1. a-InGaZnO4 obtained at a quenching rate of 3 K ps⁻¹, O atom (bonded to 1 In, 2 Ga and 1 Zn; 2.80 Å from the defect) at an O vacancy holding two H (charge +2; as one H on metal and a hydroxyl; the missing O was bonded to 1 In, 1 Ga and 1 Zn; nearest metals In at 2.0 Å, Ga at 2.0 Å, Zn at 2.5 Å, Zn at 2.9 Å and Ga at 2.9 Å): LAK on r²SCAN geometries (remark: such values missed their lab check; a learned potential made the glass) quadrupole coupling C_Q of ¹⁷O -4.42 MHz